Simulation summary

## cubic silver copper lanthanum chloride Ag2CuLaCl6 (#225), under an applied pressure of 2 GPa
PBE+D3 results
remark: doubtful
density of states within about 0.2 eV of the Fermi level: 0.325 states/eV per atom

## rhombohedral bismuth iron oxide BiFeO3 (#160), under an applied pressure of 8 GPa
DFT (r2SCAN) results
density of states within about 0.2 eV of the Fermi level: 0.400 states/eV per atom
spin polarisation near the Fermi level: -52.41 %
largest spin moment on one atom: 3.358 μB
measured: BiFeO3 (R3c) at ambient pressure: ordered moment 3.8 μB (for Fe, approximate)

## orthorhombic NbTaAsP (#44)
r²SCAN+rVV10 results
remark: doubtful: the average over energy may be far from the value at the Fermi level itself, and can even change the other way
density of states within about 0.2 eV of the Fermi level: 0.152 states/eV per atom

## PbZnSSe (P4/mmm)
WC results
density of states within about 0.2 eV of the Fermi level: 0.221 states/eV per atom
mean Fermi velocity: 6.934 10⁵ m/s

## rhombohedral calcium ruthenium nitride CaRuN2 (#160), in the unit cell of PbRuN2
r²SCAN+rVV10 results
density of states within about 0.2 eV of the Fermi level: 0.327 states/eV per atom
mean Fermi velocity: 2.563 10⁵ m/s

## NiAuSn8 (C222), +4.5% uniaxial strain along [001], other dimensions held
DFT (r2SCAN) results
density of states within about 0.2 eV of the Fermi level: 0.412 states/eV per atom

## V8CP (P4/mmm), at 6 GPa
DFT (PBE) results
density of states within about 0.2 eV of the Fermi level: 1.245 states/eV per atom

## tantalum sulfide TaS2, atomically thin sheet, ε_biax = +4% in plane
DFT (r2SCAN) results
density of states within about 0.2 eV of the Fermi level: 0.836 states/eV per atom
energy relative to the unstrained cell: 51.28 meV/atom
mean in-plane stress, positive in tension: 5.849 N/m

## Pb5C2Ge2Sn (R3m)
DFT (PBEsol) results
density of states within about 0.2 eV of the Fermi level: 0.459 states/eV per atom

## AuAl (R-3m)
DFT (r2SCAN) results
density of states within about 0.2 eV of the Fermi level: 0.323 states/eV per atom
mean Fermi velocity: 11.15 10⁵ m/s
energy relative to the Cmmm structure: -12.67 meV/atom

## RhCuAl4 (P4/mmm)
DFT (LDA) results
density of states within about 0.2 eV of the Fermi level: 0.457 states/eV per atom

## orthorhombic Cd-Ga-Bi compound CdGa2Bi2 (#65), in the unit cell of CdAl2Bi2
DFT (LDA) results
density of states within about 0.2 eV of the Fermi level: 0.497 states/eV per atom

## tetragonal Co-Sn compound CoSn2 (#140), (001) biaxial strain, ε = -1.5%
DFT (LDA) results
density of states within about 0.2 eV of the Fermi level: 0.496 states/eV per atom

## CoPt3Si4 (Pm), +1.5% biaxial strain in the (001) plane
DFT (r2SCAN) results
density of states within about 0.2 eV of the Fermi level: 0.256 states/eV per atom
energy relative to the unstrained cell: 6.593 meV/atom
mean in-plane stress, positive in tension: 4.856 GPa

## orthorhombic hafnium zirconium titanium nitride HfZrTi2N4 (#47), (010) biaxial strain, ε = -0.8%
DFT (PBEsol) results
density of states within about 0.2 eV of the Fermi level: 0.383 states/eV per atom
energy relative to the unstrained cell: 2.975 meV/atom
mean in-plane stress, positive in tension: -5.843 GPa

## tetragonal strontium ruthenium titanium oxide Sr2RuTiO6 (#123)
TPSS results
density of states within about 0.2 eV of the Fermi level: 0.336 states/eV per atom
spin polarisation near the Fermi level: 21.22 %

## cubic manganese gallium phosphide Mn3GaP (#221)
DFT (r2SCAN) results
remark: not the ground state
density of states within about 0.2 eV of the Fermi level: 0.306 states/eV per atom
spin polarisation near the Fermi level: -50.33 %
largest spin moment on one atom: 3.758 μB

## hexagonal Ag-Hg-In compound AgHgIn6 (#187), (0001) biaxial strain, ε = -0.5%
DFT (PBE) results
density of states within about 0.2 eV of the Fermi level: 0.414 states/eV per atom
energy relative to the unstrained cell: 0.275 meV/atom
mean in-plane stress, positive in tension: -0.272 GPa

## FeB-type HfSi, [010]–[100] shear strain: +4.5%
DFT (PBEsol) results
density of states within about 0.2 eV of the Fermi level: 0.222 states/eV per atom

## AgCuSnBi (P3m1)
DFT (PBE) results
density of states within about 0.2 eV of the Fermi level: 0.401 states/eV per atom
mean Fermi velocity: 8.193 10⁵ m/s
Drude plasma energy (mean over directions): 6.630 eV
Drude plasma energy (in the basal plane): 7.224 eV
Drude plasma energy (along c): 5.244 eV
resistivity times mean free path, ρλ (mean over directions): 12.06 10⁻¹⁶ Ω m²

## MnAs (Pnma), -1% biaxial strain in the (001) plane
DFT (PBEsol) results
density of states within about 0.2 eV of the Fermi level: 0.532 states/eV per atom
spin polarisation near the Fermi level: -43.20 %
largest spin moment on one atom: 1.630 μB
energy relative to the unstrained cell: 2.124 meV/atom
mean in-plane stress, positive in tension: -2.674 GPa
measured: unstrained MnAs (NiAs type, P63/mmc): ordered moment 3.4 μB (for Mn)

## hexagonal Co-Ni compound Co3Ni (#194)
DFT (PBEsol) results
density of states within about 0.2 eV of the Fermi level: 0.677 states/eV per atom
spin polarisation near the Fermi level: -53.36 %
largest spin moment on one atom: 1.615 μB
energy relative to the P2/m structure: -14.23 meV/atom

## CuBiS2 (P4/mmm)
DFT (r2SCAN) results
density of states within about 0.2 eV of the Fermi level: 0.304 states/eV per atom
mean Fermi velocity: 3.102 10⁵ m/s

## tetragonal strontium ruthenium tin oxide Sr2RuSnO6 (#87)
BLYP results
remark: not the ground state
density of states within about 0.2 eV of the Fermi level: 0.432 states/eV per atom
spin polarisation near the Fermi level: -99.61 %
largest spin moment on one atom: 1.356 μB

## Ta (Fm-3m)
revPBE results
density of states within about 0.2 eV of the Fermi level: 1.229 states/eV per atom
mean Fermi velocity: 5.467 10⁵ m/s
energy relative to the bcc structure: 226.4 meV/atom

## fcc Ru
DFT (PBE) results
density of states within about 0.2 eV of the Fermi level: 1.099 states/eV per atom
mean Fermi velocity: 6.711 10⁵ m/s
shear modulus (Hill average): 188.5 GPa
Young's modulus (Hill average): 470.6 GPa
elastic constant C11: 478.0 GPa
elastic constant C12: 227.7 GPa
measured: Ru (P63/mmc): shear modulus 172 GPa, Young's modulus 413.7 GPa (annealed)

## hexagonal thallium copper iodide TlCuI3 (#194)
DFT (PBE) results
density of states within about 0.2 eV of the Fermi level: 0.764 states/eV per atom

## HfTa2ZrSi4 (Pmm2), +3% biaxial strain in the (001) plane, other dimensions held
DFT (r2SCAN) results
density of states within about 0.2 eV of the Fermi level: 0.400 states/eV per atom
energy relative to the unstrained cell: 32.60 meV/atom
mean in-plane stress, positive in tension: 9.638 GPa

## rhombohedral hafnium tungsten carbide Hf4WC5 (#166)
RPBE results
density of states within about 0.2 eV of the Fermi level: 0.193 states/eV per atom

## HfW3N4 (Cmmm)
DFT (r2SCAN) results
density of states within about 0.2 eV of the Fermi level: 0.455 states/eV per atom

## B33 TiNi (Cmcm)
DFT (r2SCAN) results
remark: doubtful
density of states within about 0.2 eV of the Fermi level: 0.518 states/eV per atom

## monoclinic Ti-Mo-Ir-Co compound TiMoIr3Co3 (#6)
DFT (PBE) results
density of states within about 0.2 eV of the Fermi level: 0.712 states/eV per atom